Simulation summary

When a shorted SrRuO3(001)/PbTiO3(001)/SrRuO3(001) MFM stack (tetragonal P4mm ferroelectric, RuO2 electrode termination) (25 cation planes thick, ending in PbO, cubic perovskite SrRuO3 strained to fit the film, abrupt single-domain model, planes counted from the interface that the polarization points away from) is calculated with r²SCAN+rVV10 (remark: not checked against measurements), the mean cation Bader charge in cation plane 25 is 1.42 e.